DFT results

Formula  Symmetry  Theory  Result
TlY3O6  R-3  r2SCAN  effective mass of holes in the a–b plane 2.5 m_0; effective hole mass along the crystallographic c axis 6.8 m_0
LuTa$_{7}$O$_{19}$  P$\bar{6}$c2  r2SCAN  cohesive energy E$_{c}$ including the spin-orbit interaction 7.28 eV/atom
SrMn$_{7}$O$_{12}$  Im$\bar{3}$  r2SCAN+U  logarithmic volume derivative of the magnetic moment 0.36; modulus of hydrostatic compression 196 GPa
Y$_{3}$Rh$_{7}$P$_{4}$  C2/m  r2SCAN  mean Bader charge on yttrium atoms 1.76 e; mean Bader charge on rhodium atoms -0.45 e; mean Bader charge on phosphorus atoms -0.52 e